DFT results

[HSE06] Cu2MnTiS4 (space group Fmm2), on the lattice of Cu2MnZrS4 (remark: doubtful): hole mass (harmonic mean over directions) = 2.915 m_e
[vdW-DF-C09] LiRhTaTl (space group F-43m): hole mass (harmonic mean over directions) = 0.403 m_e, shear modulus (Hill average) = 57.94 GPa, Young's modulus (Hill average) = 154.5 GPa, elastic constant C11 = 204.4 GPa, elastic constant C12 = 129.1 GPa
[SCAN+rVV10] CS2 (space group Pbcn): hole mass (harmonic mean over directions) = 1.432 m_e
[vdW-DF] MgSeSnTe (space group P63mc), in the unit cell of CdSnSeTe: hole mass (harmonic mean over directions) = 0.470 m_e
[r2SCAN] La2O6SnSr (space group R3), +2% (0001) biaxial strain, out-of-plane dimension fixed: hole mass (harmonic mean over directions) = 1.739 m_e, energy relative to the unstrained cell = 11.81 meV/atom, mean in-plane stress, positive in tension = 6.075 GPa
[AK13] C3H6MoN2O6 (space group P21/m), 4.5 GPa (remark: doubtful): hole mass (harmonic mean over directions) = 4.501 m_e
[mBEEF] Al2As5GaIn2 (space group I-4m2): hole mass (harmonic mean over directions) = 0.161 m_e
[PBEsol] Sc4TeSe5 (space group C2), +1.2% uniaxial strain along [100]: hole mass (harmonic mean over directions) = 0.309 m_e, energy relative to the unstrained cell = 0.683 meV/atom, uniaxial stress, positive in tension = 0.778 GPa
[r2SCAN+D3(BJ)] C10H4Br2N4S4 (space group P21/c), 3 GPa: hole mass (harmonic mean over directions) = 1.055 m_e
[PBEsol] YCuSnS3 (space group P21/m): hole mass (harmonic mean over directions) = 0.676 m_e
[PBEsol] LiCu3ZrTe4 (space group P-43m): hole mass (harmonic mean over directions) = 0.423 m_e, shear modulus (Hill average) = 15.72 GPa, Young's modulus (Hill average) = 42.06 GPa, elastic constant C11 = 67.98 GPa, elastic constant C12 = 30.72 GPa
[PBEsol] ilmenite-type MgGeO3 (space group R-3), +1% uniaxial strain along [0001]: hole mass (harmonic mean over directions) = 1.797 m_e, energy relative to the unstrained cell = 0.688 meV/atom, uniaxial stress, positive in tension = 2.611 GPa